First-principles data

compound & space group & system & method & result & observed \\
\hline
NaAuTe & P6$_3$/mmc, No. 194 & - & DFT (PBE) & frequency of the lowest Γ-point optical mode (negative values denote imaginary frequencies) 12.14 1/cm & - \\
Gd$_2$Mn$_3$Ru & Ama2, No. 40 & - & PBE+U & average volume per atom 18 A^3/atom & - \\
RuO2 & P42/mnm & -1.2% biaxial strain in the (001) plane & DFT (r2SCAN) & unit-cell edge length a 4.428 angstrom; unit cell dimension c 3.140 angstrom; ρ$_{calc}$ 7.176 g/cm³; ⟨d$_{NN}$⟩ 1.920 angstrom; min. O–1NN distance 1.920 angstrom; longest O–neighbour distance in the first coordination sphere 1.983 angstrom & unstrained RuO2 (tetragonal, P42/mnm): a = 4.51, c = 3.11 Å, density = 7.05 g/cm³ (298 K) \\
Cs$_3$CoBr$_5$ & I4/mcm, No. 140 & - & DFT (r2SCAN) & hole effective mass (harmonic mean over directions) 5.717 m₀; largest single-site spin moment (m$_{max}$) 2.539 μ_B & - \\